First-principles data

| formula | symmetry | system | method | remark | result | lab value |
|---|---|---|---|---|---|---|
| tetragonal AuAgIn4 | P4/mmm | Pt substitutional on Ag, 1 in 4 | HSE12 | - | mean density of states in a window of roughly ±0.4 eV centred on EF 0.282 states/eV per atom | - |
| trigonal Hf2TaS4Te2 | P3m1 | Sb substitutional on Ta, 1 in 4 | DFT (PBEsol) | - | mean density of states in a window of roughly ±0.4 eV centred on EF 0.332 states/eV per atom | - |
| (010) monoclinic barium titanate surface | C2/c | 10.8 Å film | HISS+SOC | - | calculated energy gap 5.79 eV | bulk BaTiO3 (perovskite, P4mm): band gap = 3.3 eV (approximate) |
| tetragonal Mg2In9Ga | P4/mmm | - | r2SCAN+SOC | doubtful: it includes the strain energy of another functional's geometry | E_form -0.02 eV atom⁻¹ | - |
| (010) orthorhombic Sc6IrAg5 surface | Cmmm | 7.1 Å film | HSE06 hybrid DFT | - | calculated energy gap 0.00 eV | - |
| monoclinic Ta2Mo2C3 | C2/m | - | r2SCAN meta-GGA | - | atomic volume 11.9 A^3/atom | - |
| (110) orthorhombic La2RhPdGe4 surface | Amm2 | 4.6 Å film | optB88-vdW | doubtful: it includes the strain energy of another functional's geometry | surface formation energy 1.22 J/m² | - |
| triclinic yttrium disulfide | P-1 | - | r2SCAN meta-GGA | - | isotropic shear modulus μ (Hill approximation) 32.94 GPa; modulus of elasticity (Hill average) 86.34 GPa; Poisson's ratio (Hill) 0.311; longitudinal sound speed in the polycrystalline material 5.704 km s⁻¹; polycrystalline transverse sound velocity 2.989 km s⁻¹; Debye temperature from elastic constants 350.1 K | - |
| AuAlS2 | P42/m | - | WC | - | effective mass of electrons 0.66 m0 | - |
| monoclinic Sc6ZnSe5 | C2/m | neutral Se vacancy defect (site 1 of 3), 36-atom cell, from the pure elements | DFT-LDA | doubtful: it includes the strain energy of another functional's geometry | formation energy 4.53 eV | - |
| monoclinic Sn2OFBr | C2/m | In substitutional on Sn, 1 in 12 | HSE06 hybrid DFT | doubtful: this method may have relaxed the cell to another structure than the given one | calculated largest gap near EF 1.389 eV; calculated HOMO-LUMO energy gap ΔEHL 1.389 eV | - |
| GdNi2 | Fd-3m | - | TM | - | mean density of states in a window of roughly ±0.4 eV centred on EF 0.666 states/eV per atom; spin polarisation near the Fermi level 5.41 %; highest spin moment of any atom 6.817 μ_B | - |
| (001) tetragonal YNi4P2 surface | P42/mnm | 7.1 Å film | MVS | - | mean density of states in a window of roughly ±0.2 eV centred on EF 0.954 states/eV per atom | - |
| BaSr2CrF8 | P-1 | (110) surface, 3.5 Å film | DFT (PBEsol) | - | IP 4.59 eV | - |
| tetragonal BaNb4O6 | P4/mmm | Ag substitutional on Nb (5-fold site), 1 in 16 | r2SCAN+SOC | - | mean density of states in a window of roughly ±0.4 eV centred on EF 0.214 states/eV per atom | - |
| monoclinic V4CuAgGa2 | Pm | - | DFT (PBEsol) | - | longitudinal sound speed in the polycrystalline material 5.494 km s⁻¹; polycrystalline transverse sound velocity 2.759 km s⁻¹; Debye temperature from elastic constants 385.0 K | - |